Calculated properties

Task: estimate the PBEsol result for HgBaGeSe4 (#40) (+1.8% shear strain between [001] and [010]).
Answer: hole effective mass m_h* harmonically averaged over directions 0.743 m₀

Q: What does PBEsol give for ZnGaScO4 (#160) (remark: doubtful)?
A: The hole effective mass m_h* harmonically averaged over directions is 1.272 m₀.

Q: What does GLLB-SC give for Al2Se3 (dialuminum triselenide) (#146) (+1.5% biaxial strain in the (0001) plane)?
A: The hole effective mass m_h* harmonically averaged over directions is 1.518 m₀.

Task: estimate the SCAN result for SnHfSrBaO6 (#216) (remark: doubtful).
Answer: hole effective mass m_h* harmonically averaged over directions 1.201 m₀

Task: estimate the PBE result for MgCdZn2S4 (P3m1).
Answer: hole effective mass m_h* harmonically averaged over directions 0.530 m₀

Q: What does LDA give for PtSn2S5Se (#156) (+1% uniaxial strain along [0001], other dimensions held) (remark: doubtful)?
A: The hole effective mass m_h* harmonically averaged over directions is 1.097 m₀.

Q: What does PBE give for diamond cubic elemental silicon?
A: The hole effective mass m_h* harmonically averaged over directions is 0.221 m₀.
Experimentally, Si (Fd-3m) has a hole mass of 0.49 m_e (300 K).

Q: What does PBEsol give for M'-yttrium orthotantalate (-3.6% biaxial strain in the (001) plane, other dimensions held)?
A: The hole effective mass m_h* harmonically averaged over directions is 1.892 m₀ and the average in-plane stress (tensile positive) is -15.74 GPa.

Task: estimate the PBEsol result for Sb3N5 (Cmcm) (remark: doubtful).
Answer: hole effective mass m_h* harmonically averaged over directions 1.112 m₀

Q: What does LDA give for ordered Sc0.25Ga0.5Al0.25N (#6)?
A: The hole effective mass m_h* harmonically averaged over directions is 1.361 m₀.

Task: estimate the r2SCAN result for SiO2 (silicon(IV) oxide) (#15) (-2.25% uniaxial strain along [100]) (remark: doubtful).
Answer: hole effective mass m_h* harmonically averaged over directions 2.680 m₀

Q: What does PBE give for Zn5CdO6 (#8)?
A: The hole effective mass m_h* harmonically averaged over directions is 0.310 m₀.

Q: What does rVV10 give for BN (boron nitride) (#194) (+3.6% biaxial strain in the (0001) plane, other dimensions held) (remark: doubtful)?
A: The hole effective mass m_h* harmonically averaged over directions is 1.239 m₀.

Q: What does GFN1-xTB (tight binding) give for WMo3S8 (Pmm2) (+1% biaxial strain in the (010) plane) (remark: doubtful: it relaxed to a cell whose proportions differ from the given one's by over 8%)?
A: The hole effective mass m_h* harmonically averaged over directions is 0.900 m₀, the elastic strain energy is 2.152 meV/atom and the average in-plane stress (tensile positive) is 1.936 GPa.

Q: What does r2SCAN+rVV10 give for AlYBN3 (#156)?
A: The hole effective mass m_h* harmonically averaged over directions is 0.920 m₀.

Q: What does PBE+D3 give for In2Si2O7 (indium pyrosilicate) (#12) (+2.4% uniaxial strain along [100]) (remark: doubtful)?
A: The hole effective mass m_h* harmonically averaged over directions is 2.498 m₀.